We ran r2SCAN on W6Mo (100) [#139] (film thickness 6.3 Å) (remark: doubtful: the cells may differ in a second way, such as a distortion that only some of them made, so their differences needn't come from the stated change) and found that its surface energy is 4.19 J/m2.